{"compound": "SiI₃N(C(CH₃)(NCH₃))(CH₃) adsorbate on Si-terminated NiSi₂(111)", "method": "RPBE//rev-vdW-DF2", "remark": "the same calculation in rev-vdW-DF2 missed its lab check; a lower, chelated state may have been missed", "adsorption energy E_ads (negative = bound) [eV]": 1.06, "formation energy with respect to gaseous CH₄, NH₃, SiH₄, HI and H₂ [eV]": 4.36}
{"compound": "RP-phase Sr₅Ti₄O₁₃", "system": "(001) film at +0.5% biaxial strain, space group Ccc2", "method": "DD-PBE0 on r2SCAN+rVV10 geometries", "remark": "not checked against measurements; its symmetry isn't settled", "computed energy gap [eV]": 3.4}
{"compound": "an isolated pair of neutral Kr and Ta atoms", "system": "lowest electronic state found, spin-unrestricted", "method": "scalar-relativistic Hartree-Fock", "remark": "unlike r2SCAN's", "number of unpaired electrons (nα − nβ) at r = 1.3 Å": 3, "number of unpaired electrons (nα − nβ) at r = 1.6 Å": 5, "number of unpaired electrons (nα − nβ) at r = 1.8 Å": 5, "number of unpaired electrons (nα − nβ) at r = 2 Å": 5, "number of unpaired electrons (nα − nβ) at r = 2.6 Å": 5, "number of unpaired electrons (nα − nβ) at r = 2.8 Å": 5}
{"compound": "threefold-coordinated Si atom (Si_3≡Si•) near the interface of HfO₂/SiO₂ on Si(001)", "system": "0.4 Å into the Si from interface 1, the upper (001) face of Si against SiO2, total charge +1, reaction: Si-H + H on an anion → bare Si + H2", "method": "HSE06", "remark": "one path at one site in one model; the reactants have a lower arrangement; this method missed its lab check", "initial-state energy EIS referenced to an isolated neutral DB, H₂(g) and a hole at the silicon valence band edge [eV]": -0.41}
{"compound": "Si0.5Ge0.5(100), with OH on each dimer's Si and H on its Ge, on alternate sides of the row, after replacing 3.3 OH per nm² by F", "system": "reaction OH(surface) + 1/2 F2(g) → F(surface) + 1/2 O2(g) + 1/2 H2(g), 1.23 nm² cell", "method": "rev-vdW-DF2//r2SCAN+rVV10", "remark": "r2SCAN+rVV10 missed its lab check on metals; one random arrangement of the alloy", "mean reaction energy between zero coverage and this coverage [eV]": -0.67}
{"compound": "organosilicate glass (SiCOH) with one methyl group to each Si (modelled as Si22C22O33H66)", "system": "reaction Si-O + HCl → Si-Cl + H-O of one molecule with one Si-O bond, at one 1.64 Å bond picked for a low transition state, with the attacked Si bonded to O at 1.61, O at 1.64, O at 1.64 and C at 1.84 Å, and the leaving O to 2 Si at an angle of 127° to the bond", "method": "r2SCAN on r2SCAN+rVV10 geometries", "remark": "barely checked against measurements; the glass is a bond-switching model; probably about 0.2 eV too low, to judge by coupled cluster on molecules", "transition state energy ETS (referenced to the free gas and pristine glass) [eV]": 1.17, "activation energy Ea from the lowest-energy pre-reaction state at the bond [eV]": 1.44}
{"compound": "amorphous SiO2 with 4.1 OH per nm²", "system": "reaction Ru(tmm)(CO)3 → Ru(tmm)(CO)2* + CO (Ru(tmm)(CO)3 = tricarbonyl(trimethylenemethane)ruthenium) at a full inhibitor layer of (dimethylamino)trimethylsilane (bound by SiMe3(NMe2) + H* → SiC3H9* + C2H7N; 2.8 per nm²), 1.45 nm² cell, gas at 10 Pa", "method": "transition-state theory on optB88-vdW//r2SCAN+rVV10", "remark": "not checked against measurements; from a constrained structure, not a true saddle; one patch of a glass that a learned potential made; the slab has a lower form; with estimated vibrations", "Arrhenius activation energy for reaction from the adsorbed state (250 °C) [eV]": 3.30, "log10[k(250 °C)/s⁻¹] for the adsorbed precursor state reacting": -19.9, "log10 of the reaction probability per impingement at T = 250 °C": -31.6}
{"compound": "beta-silicon nitride", "system": "Mgᵢ center, q = +2, defect density 1×10²⁰ cm⁻³, without phonon-carrier scattering", "method": "r2SCAN + T-matrix and Boltzmann transport", "remark": "this method missed its lab check on dopants that give free carriers; the defect's scattering is probably a little low; this method makes the pure crystal's conductivity far too high; rough, as an atom is too loosely held to be harmonic", "mean phonon relaxation rate due to defect scattering at 2 THz [ns⁻¹]": 0.60, "mean phonon relaxation rate due to defect scattering at 3 THz [ns⁻¹]": 30, "mean phonon relaxation rate due to defect scattering at 4 THz [ns⁻¹]": 6.4, "mean phonon relaxation rate due to defect scattering at 6 THz [ns⁻¹]": 35, "mean phonon relaxation rate due to defect scattering at 8 THz [ns⁻¹]": 66, "mean phonon relaxation rate due to defect scattering at 12 THz [ns⁻¹]": 36}
{"compound": "4H-silicon carbide", "system": "Hᵢ–Al_{Si} center, 4H polytype, charge -1, spin 1/2, on the quasi-cubic site of Si, about Cs symmetry, nucleus: Al with 4 C at 1.97 to 1.99 Å, part of the defect, 2.38 Å from the atom with the most spin", "method": "DD-PBE0 on HSE06 geometries", "remark": "this charge is never the stable one", "²⁷Al quadrupolar coupling constant [MHz]": -1.25, "atomic spin population (Voronoi partitioning) [electrons]": 0.008}
{"compound": "the gas-phase reaction Se(nPr)2 → Se(nPr) + nPr", "method": "CCSD(T)//PBE0-D3(BJ)", "ΔH_diss(298 K) of the bond [kJ/mol]": 270.8}
{"compound": "ionizing collision of an electron with a free GaCl₃(OH₂) molecule producing GaCl₂(OH₂) + Cl⁺ + 2e", "method": "PBE0-D3(BJ)//ωB97X-D3(BJ)", "remark": "not checked against measurements", "0 K thermochemical threshold energy [eV]": 17.22}
{"compound": "RuSi (ruthenium monosilicide)", "space_group": "Pm3̄m", "system": "substrate-free layer, 1.02 nm thick, parallel to the (100) plane, thickness 7 atomic layers, two Si-terminated surfaces, T = 300 K, I ∥ [010]", "method": "RPBE on rescaled r2SCAN geometries", "remark": "not checked against measurements; functionals differ widely on its moments", "width-normalized ballistic conductance at ΔEF = -0.2 eV [G₀/nm]": 9.64, "width-normalized ballistic conductance at ΔEF = -0.1 eV [G₀/nm]": 10.8, "width-normalized ballistic conductance at ΔEF = +0.1 eV [G₀/nm]": 11.3, "width-normalized ballistic conductance at ΔEF = +0.2 eV [G₀/nm]": 10.4}
{"compound": "regular C-C bond near the SiO₂/4H-SiC interface (polar faces, model 4)", "system": "1.1 Å into the 4H-SiC from interface 1, the Si face, (0001), of 4H-SiC against SiO2, total charge 0, reaction: C-C + HCl → C-Cl + H-C", "method": "r2SCAN+rVV10", "remark": "one path at one site in one model; the end is hardly a minimum; not checked against measurements", "ΔEFS vs. neutral site + HCl(g) [eV]": 4.98}
{"compound": "c-boron nitride", "system": "Si_{N} center, 1 × 10^20 defects per cm^3, each with charge +2 and 3 unpaired electrons, no phonon scattering by free carriers", "method": "PBEsol (partly with r2SCAN force constants) + T-matrix and Boltzmann transport", "remark": "the same calculation in r2SCAN missed its lab check on dopants that give free carriers; the defect's scattering is probably a little low; leaves out scattering by the defect's spin or reorientation; from a small supercell, whose images affect the defect strongly", "κL (300 K, boundary MFP 20 nm) [W/(m K)]": 55.3, "κL (300 K, boundary MFP 100 nm) [W/(m K)]": 132, "κL (300 K, boundary MFP 1000 nm) [W/(m K)]": 251}
{"compound": "CsCl-type ScRh", "system": "r2SCAN lattice parameters and atomic positions", "method": "r2SCAN", "mean Fermi velocity vF [×10⁵ m/s]": 7.33}
{"compound": "Ga-Zn-O in the amorphous phase (Ga:Zn at. ratio 5:1)", "system": "Zn atom (neighbours O at 1.86, 1.89 and 1.91 Å; nearest metal Zn at 2.89 Å; 1.98 Å from the defect) at an O vacancy (charge +1; the missing O was bonded to 2 Ga and 2 Zn; nearest metals Ga at 1.8 Å, Zn at 2.0 Å, Zn at 2.2 Å, Ga at 2.3 Å and Ga at 3.2 Å)", "method": "LAK on r2SCAN geometries", "remark": "a learned potential made the glass; this form is never the stable one in HSE06", "site-projected s spin magnetisation (PAW sphere) [electrons]": 0.002, "p spin population ρp inside the atom's PAW sphere [electrons]": 0.017, "d-orbital spin population in the atom's PAW sphere [electrons]": 0.017}
{"compound": "silicon dangling bond back-bonded to three silicon atoms near the interface of SiO₂ with Si(001) (model #3)", "system": "Si side of interface 2, d = 0.9 Å", "method": "HISS", "remark": "one site in one model; the same calculation in HSE06 failed its lab check", "(0/-1) charge transition level above the Si VBM [eV]": 1.28}
{"compound": "Ta (tantalum metal)", "space_group": "Im3̄m", "system": "randomly distributed B interstitials, N_defects/N_sites = 12.0/100", "method": "PBEsol", "mass density [g cm⁻³]": 16.2, "volumetric strain with respect to the ideal crystal with an equal number of sites (error bar of at least 0.5 percentage points) [%]": 6.8}
{"compound": "benzene adsorbed on Si(100)-(2×1), with one Cl on each dimer atom", "system": "non-dissociative adsorption, θ = 0.85 nm⁻²", "method": "ωB97M-V//r2SCAN+rVV10", "remark": "not checked against measurements", "adsorption energy (negative if bound) [eV]": -0.32}
{"compound": "N on O's site in amorphous In2O3", "system": "at an O site originally bonded to In at 2.06 Å, In at 2.13 Å, In at 2.21 Å, In at 2.44 Å", "method": "r2SCAN", "remark": "a learned potential made the glass; not checked against measurements, and a related check on crystals missed; one site in one model", "V_O filling energy per ½N₂ (charge 0 vacant, -1 occupied, εF at the CBM, negative if energy is released) [eV]": 1.20}
{"compound": "aqueous species Pb(NH₃)₆²⁺", "system": "distorted pentagonal pyramidal, singlet", "method": "B3LYP-D4/C-PCM with no outer waters", "highest harmonic frequency [1/cm]": 3584}
{"compound": "InGaZnO₄ (amorphous, low density, 4.75 g/cm³)", "system": "O atom (bonded to 3 In and 1 Zn; 2.93 Å from the defect) at an O vacancy holding one H (charge +1; as H on metal; the missing O was bonded to 2 In and 1 Ga; nearest metals Ga at 1.8 Å, In at 2.3 Å, In at 2.7 Å, Zn at 3.2 Å and In at 3.5 Å)", "method": "r2SCAN", "remark": "not checked against measurements; a learned potential made the glass; without the cell's charged background, about 0.2 eV higher per unit of positive charge; with the core hole its sign may differ", "initial-state O 1s core-level shift (CLS) from the mean O binding energy in the defect-free film [eV]": 0.32, "initial-state chemical shift of the O 1s XPS binding energy from the same atom's defect-free value [eV]": 0.27}
{"compound": "fragmentation pathway [InOF]⁺ → InF + [O]⁺ (gas phase)", "method": "ωB97M-V//ωB97X-D3(BJ)", "remark": "not checked against measurements", "E_diss at 0 K [eV]": 5.99}
{"compound": "a-HfO₂ with a surface OH coverage of 6.7 per nm²", "system": "reaction [C6H13S]* + Hf(NMe2)4 → NMe2* + [C6H13S]Hf(NMe2)3 (Hf(NMe2)4 = tetrakis(dimethylamido)hafnium) at a full inhibitor layer of hexanethiol (bound by HexSH + OH* → C6H13S* + H2O; 4.2 per nm²), 10 Pa gas pressure, 1.19 nm² cell", "method": "transition-state theory on rev-vdW-DF2//r2SCAN+rVV10", "remark": "not checked against measurements; from a constrained structure, not a true saddle; one patch of a glass that a learned potential made; the constraint may raise the top; the products lie above the transition state; with estimated vibrations", "log10[k(250 °C)/s⁻¹] for the adsorbed precursor state reacting": -14.9}
{"compound": "(110) surface of CsCl-type IrAl after random deposition of 7.9 C atoms per nm² and annealing", "system": "ensemble average over 2 supercells, each 101 Å² in surface area", "method": "LAK + Boltzmann transport", "remark": "the same calculation in r2SCAN missed its lab check on pure metals; a wider cell would probably scatter more", "complement of the specularity parameter, 1 - p (0 for specular scattering)": 0.470, "dρ/d(1/t) per surface in the thick-film limit, averaged over transport directions [μΩ cm nm]": 22.96, "(ρ_film − ρ0)·t/2 for a thick film with two identical surfaces, j ∥ [001] [μΩ cm nm]": 13.61, "(ρ_film − ρ0)·t/2 for a thick film with two identical surfaces, j ∥ [11̄0] [μΩ cm nm]": 32.62}
{"compound": "polar orthorhombic (Pca21) Hf0.5Zr0.5O2", "system": "(001) film at 0% biaxial strain, one quasi-random Hf16Zr16O64 cell, lowest unconstrained path found for polarization reversal in 32 formula units", "method": "r2SCAN+rVV10", "VTS per cation [Å3]": 33.52, "computed energy gap (at the transition state) [eV]": 4.7}
{"compound": "amorphous Al2O3 with 7.2 OH per nm²", "system": "inhibitor layer of benzotriazole (bound by benzotriazole + OH* → C6H4N3* + H2O), 1.11 nm² cell, 0.9 molecules per nm²", "method": "r2SCAN+rVV10", "remark": "one patch of a glass that a learned potential made; the slab has a lower form", "energy of the highest occupied electronic state of the slab with respect to the vacuum level [eV]": -6.08, "lowest unoccupied level of the slab relative to vacuum [eV]": -2.35}
{"compound": "rutile titania", "space_group": "P4₂/mnm", "system": "V_{Ti} center, charge -1, spin 1/2, about C1 symmetry, nucleus: Ti with 6 O at 1.80 to 2.37 Å, 3.23 Å from the atom with the most spin", "method": "DD-PBE0 on HSE06 geometries", "remark": "this charge is never the stable one; the state is in doubt", "isotropic part of the ⁴⁷Ti hyperfine tensor [MHz]": 0.29, "anisotropic HFCC b(⁴⁷Ti) in A∥ = A_iso + 2b [MHz]": -0.39, "CQ(⁴⁷Ti) [MHz]": 29.3, "atomic spin population (Voronoi partitioning) [electrons]": 0.000}
{"compound": "free pair of neutral zirconium and technetium atoms", "system": "head-on approach along the lowest potential curve found, at the stated c.m. energy", "method": "scalar-relativistic Hartree-Fock", "remark": "not checked against measurements", "turning-point distance for a collision energy of 3000 eV [Å]": 0.4731}
{"compound": "AlN(0001) with 75% NH₂ and 25% NH₃ on the top-layer Al sites", "system": "Xe atom (no bond to the surface) of reacted XeF2 (split into Xe (with no bond to the surface), F (with no bond to the surface) and F (on Al)), adsorption density 1.00 nm⁻²", "method": "r2SCAN ΔSCF on r2SCAN+rVV10 geometries", "remark": "its lab check passed, but had no case like this; the slab has an unscreened polarization field; the slab's own field lowers the top's lines by roughly 0.55 eV against the substrate's; other products may be lower", "Xe 3d5/2 binding energy (referenced to the vacuum level of the adsorbate-free surface, calibrated to one measured line) [eV]": 674.65}
{"compound": "fluorosilicate glass (SiOF) with 7% F (modelled as Si36F8O68)", "system": "one NO molecule, at one cell's bottleneck, in a ring of 8 Si and 8 O atoms, centred 2.41 Å from the nearest atom of the undisturbed glass, closest contact N to O 2.66 Å", "method": "transition-state theory on r2SCAN+rVV10", "remark": "not checked against measurements; the glass is a bond-switching model; the search can miss sites where the gas takes an electron or reacts; uncertain by an order of magnitude or more; a real film may be far more permeable", "log10 P at 25 °C for that cell (dilute-gas permeability P in mol/(m·s·Pa))": -17.9, "log10 P at 200 °C for that cell (dilute-gas permeability P in mol/(m·s·Pa))": -16.9, "log10 P at 400 °C for that cell (dilute-gas permeability P in mol/(m·s·Pa))": -16.3, "log10 P at 900 °C for that cell (dilute-gas permeability P in mol/(m·s·Pa))": -15.5}
{"compound": "Ti(NH₂)I₂* dissociation into TiI₂* and NH₂* on the N/Ti-terminated TiN(100) surface", "method": "RPBE//rev-vdW-DF2", "activation energy from the adsorbed reactant [eV]": 1.38}